First-principles data

## SnV4O12 (C2)
DFT-r2SCAN results
remark: signs depend on the cell's orientation
EO coefficient r22: 2.75 pm/V
EO coefficient r43: 2.53 pm/V
EO coefficient r32: 1.78 pm/V
EO coefficient r61: 1.45 pm/V
EO coefficient r63: -1.15 pm/V
EO coefficient r12: 0.88 pm/V

## LiNbO3-type PbZnO3
r²SCAN+SOC results
remark: The undoped crystal's own electrons and holes change the coefficient by 10 μV/K or more up to 10¹⁹ per cm³ at 300 K, up to 10²⁰ at 600 K and up to 10²¹ at 900 K, and the second set's often at heavier doping and lower temperature too. Those values, of which some even have their sign reversed, hang on the gap, and on giving electrons and holes the same relaxation time. r2SCAN usually makes a gap too narrow. HSE06 gives these bands a gap of 1.19 eV
intrinsic Seebeck coefficient at 300 K: -292 μV/K
intrinsic Seebeck coefficient at 600 K: -151 μV/K
intrinsic Seebeck coefficient at 900 K: -119 μV/K

## ordered Ba0.75Ca0.25Se (Cmmm, no. 65), at 600 kelvin
r²SCAN+rVV10 results
phonon frequency below which 50% of the heat is carried for a grain size of 100 nm: 49 1/cm
phonon frequency below which 90% of the heat is carried for a grain size of 100 nm: 90 1/cm

## CoMn3O8 (R-3m, no. 166), at 300 kelvin
r²SCAN+U+rVV10 results
median heat-carrier MFP: 100 nm
median speed of heat-carrying phonons: 5.1 km/s
κ-weighted median phonon relaxation time: 17 ps

## ZnInF5 (C2/c, no. 15)
DFT-r2SCAN results
lattice vibrational free energy at 50 K: 47 meV/atom
lattice vibrational free energy at 100 K: 44 meV/atom
lattice vibrational free energy at 200 K: 30 meV/atom
lattice vibrational free energy at 298 K: 6 meV/atom
lattice vibrational free energy at 600 K: -105 meV/atom
lattice vibrational free energy at 1000 K: -311 meV/atom

## vanadium(II) phosphate (V3(PO4)2) (P21/c, no. 14)
r²SCAN+U and HSE06 results
high-frequency dielectric constant: 2.94
phonon contribution to the static permittivity: 2.34
refractive index: 1.71
birefringence: 0.036
normal-incidence reflectivity from ε_∞: 0.069
electronic contribution to the polarizability: 15.7 Å³ per formula unit

## barium hexaselenodiphosphate(IV) (Ba2P2Se6) (P21/c, no. 14), at 300 kelvin
r²SCAN+rVV10 results
lattice thermal conductivity along the a axis within a single 100 nm grain: 0.69 W/(m K)
lattice thermal conductivity along the b axis within a single 100 nm grain: 0.61 W/(m K)
lattice thermal conductivity along the c axis within a single 100 nm grain: 0.95 W/(m K)

## AgScHfS4 (Imma, no. 74), positive charge carriers (holes)
HSE06+SOC results
Seebeck coefficient (1e+18 cm⁻³ doping, 600 K): 601 μV/K
Seebeck coefficient (1e+19 cm⁻³ doping, 600 K): 406 μV/K
Seebeck coefficient (1e+20 cm⁻³ doping, 600 K): 230 μV/K
Seebeck coefficient (1e+21 cm⁻³ doping, 600 K): 99 μV/K

## monoclinic germanium monophosphide
r²SCAN+rVV10 results
lattice vibrational free energy at 50 K: 44 meV/atom
lattice vibrational free energy at 100 K: 42 meV/atom
lattice vibrational free energy at 200 K: 28 meV/atom
lattice vibrational free energy at 298 K: 5 meV/atom
lattice vibrational free energy at 600 K: -107 meV/atom
lattice vibrational free energy at 1000 K: -313 meV/atom

## La2SnO5 (Pnma)
DFT-r2SCAN results
r.m.s. amplitude of vibration of lanthanum parallel to the a axis at 298 K: 0.118 Å
rms vibrational amplitude of La in the b direction at 298 K: 0.071 Å
u_rms,∥c(La, 298 K): 0.096 Å
r.m.s. amplitude of vibration of tin parallel to the a axis at 298 K: 0.072 Å
rms vibrational amplitude of Sn in the b direction at 298 K: 0.058 Å
u_rms,∥c(Sn, 298 K): 0.068 Å

## VSb3Se8 (R-3m)
r²SCAN+rVV10 results
maximum phonon wavenumber: 276 1/cm
average phonon frequency: 139 1/cm
Debye temperature from the mean phonon frequency: 266 K
max. phononic bandgap width: 10 1/cm
zero-point energy correction: 25.8 meV/atom
specific isochoric heat capacity c_v at T = 298 K: 0.274 kJ/(kg K)

## ZrTiS6 (Pm)
r²SCAN+rVV10 results
average phonon frequency of the Zr atoms: 199 1/cm
average phonon frequency of the Ti atoms: 242 1/cm
average phonon frequency of the S atoms: 254 1/cm